Within HSE06@PBE, MgZn2Se3 [I-4m2, No. 119] is found to have a computed minimum direct band gap of 2.670 eV.